Simulation summary

* (110) CoInTi2 surface (C2/m, monoclinic), 9.0 Å thick layer: BEEF-vdW (remark: doubtful: it includes the strain energy of another functional's geometry) surface energy 1.66 J/m²
* (110) Cu2MoTi3 surface (P4/mmm, tetragonal), 8.9 Å thick layer: LDA (remark: doubtful: it includes the strain energy of another functional's geometry) surface energy 2.26 J/m²
* Ru5Pt4 (I4/mmm), (001) surface, 5.7 Å film: PBEsol surface energy 3.01 J/m²
* (100) In3Zn2 surface (P4/mbm, tetragonal), 10.8 Å thick layer: MACE-MPA-0 (machine-learned potential) surface energy 0.44 J/m²
* (100) BaPt4Si4 surface (I4/m, tetragonal), 12.7 Å thick layer: optPBE-vdW (remark: doubtful: it includes the strain energy of another functional's geometry) surface energy 1.25 J/m²
* (100) AlAu2Ca2 surface (C2/c, monoclinic), 19.7 Å thick layer: PET-OMat-S (machine-learned potential) surface energy 0.59 J/m²
* (11-20) N2SSbTi4 surface (P-6m2, hexagonal), 4.8 Å thick layer: BLYP (remark: doubtful: it includes the strain energy of another functional's geometry) surface energy 1.02 J/m²
* RuAgCu2 (P3m1), (11-20) surface, 4.0 Å film: PET-OMat-S (machine-learned potential) surface energy 1.54 J/m²
* FePd3 (R-3m), (11-20) surface, 5.4 Å film: SevenNet-l3i5 (machine-learned potential) surface energy 1.26 J/m²
* (010) FeNiTi4 surface (Cmmm, orthorhombic), 14.3 Å thick layer: PET-OMat-S (machine-learned potential) surface energy 1.78 J/m²
* (001) Al2Mo surface (Cmcm, orthorhombic), 9.2 Å thick layer: PBEsol surface energy 2.41 J/m²
* (010) Al2In3P3Sb2 surface (Cm, monoclinic), 8.4 Å thick layer: vdW-DF2 (remark: doubtful: it includes the strain energy of another functional's geometry) surface energy 0.49 J/m²
* (10-10) FeMnSi surface (P-62m, hexagonal), 5.5 Å thick layer: PBEsol surface energy 2.71 J/m²
* (101) CuIn4Ni surface (P4/mmm, tetragonal), 14.3 Å thick layer: r²SCAN surface energy 0.92 J/m²
* (100) CSi2Sn surface (Fmm2, orthorhombic), 5.5 Å thick layer: LDA (remark: doubtful: it includes the strain energy of another functional's geometry) surface energy 1.27 J/m²
* (101) Al4CrRu5 surface (P4/mmm, tetragonal), 11.6 Å thick layer: AM05 (remark: doubtful: it includes the strain energy of another functional's geometry) surface energy 3.16 J/m²
* (110) AlGa2N3 surface (C222_1, orthorhombic), 12.7 Å thick layer: MACE-MPA-0+D3(BJ) (machine-learned potential) surface energy 3.22 J/m²
* Ti3CuAl2 (P2/m), (001) surface, 20.5 Å film: EAM (force field) surface energy 1.25 J/m²
* (010) ordered In0.5Ga0.5S surface (P2_1/m, monoclinic), 9.2 Å thick layer: vdW-DF3-opt1 (remark: doubtful: it includes the strain energy of another functional's geometry) surface energy 0.36 J/m²
* (110) Al2Au2U surface (Cmme, orthorhombic), 8.5 Å thick layer: PBEsol (remark: not the ground state) surface energy 1.49 J/m²
* Nb4N5 (I4/m), (110) surface, 9.7 Å film: r2SCAN+SOC (remark: doubtful: it includes the strain energy of another functional's geometry) surface energy 2.33 J/m²
* (110) Ba3O surface (Cmme, orthorhombic), 12.0 Å thick layer: LDA (remark: doubtful: it includes the strain energy of another functional's geometry) surface energy 0.35 J/m²
* (311) antifluorite Mg2Si surface, 22.9 Å thick layer: N12 surface energy 1.36 J/m²
* (100) Mo4TaW surface (Cmmm, orthorhombic), 6.7 Å thick layer: PBEsol surface energy 3.32 J/m²
* (010) Ag2CaMg5 surface (Immm, orthorhombic), 4.3 Å thick layer: HSE06 (remark: doubtful: it includes the strain energy of another functional's geometry) surface energy 0.78 J/m²
* (110) Cu2GaY2 surface (Cmmm, orthorhombic), 7.7 Å thick layer: PBEsol surface energy 1.47 J/m²
* (001) RuV11 surface (Immm, orthorhombic), 18.7 Å thick layer: r²SCAN surface energy 2.85 J/m²
* (11-20) Au2GaSr surface (P6_3/mmc, hexagonal), 11.3 Å thick layer: MS-PBEl (remark: doubtful: it includes the strain energy of another functional's geometry) surface energy 0.76 J/m²
* CsRbTlSb (Imm2), (010) surface, 6.2 Å film: PBEsol surface energy 0.14 J/m²
* CsZnInP2 (C2/m), (010) surface, 4.2 Å film: HISS (remark: doubtful: it includes the strain energy of another functional's geometry) surface energy 0.42 J/m²
* Fe3AlSi2 (P4/mmm), (110) surface, 3.9 Å film: PBEsol surface energy 2.34 J/m²
* Mg4La3 (I4/mmm), (101) surface, 10.3 Å film: MACE-MPA-0 (machine-learned potential) surface energy 0.72 J/m²